DFT results

Task: estimate the DFT-r2SCAN result for an O atom (bonded to 2 In and 2 Zn; 3.41 Å from the defect) at interstitial H (charge +1; as a hydroxyl; nearest metals Zn at 2.4 Å, In at 2.6 Å, In at 2.7 Å, Zn at 2.9 Å and Zn at 3.0 Å) in amorphous phase of InGaZnO4 (3 K/ps quench) (remark: such values missed their lab check; a learned potential made the glass).
Answer: quadrupole coupling C_Q of ¹⁷O 1.90 MHz and field-gradient asymmetry η 0.58